Simulation summary

- ordered Hf0.8Zr0.2S2 [C2/m, #12], free-standing 2D crystal, 2 layers thick: r²SCAN+D3(BJ) ionization energy 6.70 eV
- TiSn4S9Se [P1, #1], neutral Sn on the S site (SnS) (site 9 of 9), pure-element reservoirs, 30-atom supercell: MS1 (remark: doubtful: it includes the strain energy of another functional's geometry) formation energy 2.02 eV
- Ti2Pt [I4/mmm, #139], Pt-site Ag (AgPt), 1 out of 9: PBEsol+DMFT largest lasting moment of a d shell in the paramagnet 0.098 μB, largest instantaneous moment of a d shell 1.643 μB
- In6AlSb7 [P1]: PBEsol lattice constant a 6.467 Å, lattice constant b 7.917 Å, lattice constant c 10.23 Å